DFT results

MnNbCl6 (P-31c, no. 163)
functional: r2SCAN+U
lowest optical vibration: -105 cm⁻¹

LaDyO3 (Pnma, no. 62)
functional: r2SCAN+rVV10
lowest optical vibration: 59 cm⁻¹
highest vibration at Γ, with the longitudinal shift: 624 cm⁻¹
total width of the hyperbolic ranges: 369 cm⁻¹
lowest polar vibration: 59 cm⁻¹

Rb3ScV2O8 (P-3m1)
functional: DFT (r2SCAN)
lowest optical vibration: 43 cm⁻¹
width of negative permittivity between 770 and 1250 cm⁻¹: 49.9 cm⁻¹

Mg8Mn3O11 (R-3m)
functional: r2SCAN+U
lowest optical vibration: 58 cm⁻¹

NdCu3Fe4O12 (Im-3)
functional: r2SCAN+U
lowest optical vibration: 109 cm⁻¹

Na2MgSnS4 (P2/m, no. 10)
functional: r2SCAN+rVV10
lowest optical vibration: 98 cm⁻¹
highest vibration at Γ, with the longitudinal shift: 372 cm⁻¹

CaMgF4 (Cmc2_1, no. 36)
functional: r2SCAN+rVV10
lowest optical vibration: 78 cm⁻¹
highest vibration at Γ, with the longitudinal shift: 674 cm⁻¹
total width of the hyperbolic ranges: 458 cm⁻¹
lowest polar vibration: 78 cm⁻¹

SrMnGe2O6 (C2/c)
functional: r2SCAN+U
lowest optical vibration: 68 cm⁻¹

orthorhombic CrVO4
functional: r2SCAN+U
lowest optical vibration: 168 cm⁻¹

CaBi2Te4 (R-3m, no. 166)
functional: r2SCAN+rVV10
lowest optical vibration: 27 cm⁻¹
highest vibration at Γ, with the longitudinal shift: 221 cm⁻¹

V3O5 (P2/c, no. 13)
functional: r2SCAN+U
lowest optical vibration: 94 cm⁻¹

quadruple perovskite SrCu3Sn4O12
functional: r2SCAN+U
lowest optical vibration: 117 cm⁻¹

WO2F (C2/c, no. 15)
functional: r2SCAN+U
lowest optical vibration: 21 cm⁻¹

Ba2InSbSe5 (Cmc21)
functional: r2SCAN+rVV10
lowest optical vibration: -34 cm⁻¹
highest vibration at Γ, with the longitudinal shift: 236 cm⁻¹

NaNbO3 (R3c, no. 161)
functional: DFT (r2SCAN)
lowest optical vibration: 101 cm⁻¹
width of negative permittivity between 770 and 1250 cm⁻¹: 77.7 cm⁻¹

Zn2InCr3S8 (R-3m, no. 166)
functional: DFT (r2SCAN)
lowest optical vibration: 88 cm⁻¹

K2MnV2O7 (P-421m)
functional: r2SCAN+U
lowest optical vibration: 54 cm⁻¹

CaHoV2O6 (Pc, no. 7)
functional: r2SCAN+U
lowest optical vibration: 92 cm⁻¹

WO(PO4) (Pna2_1, no. 33)
functional: r2SCAN+U
lowest optical vibration: 13 cm⁻¹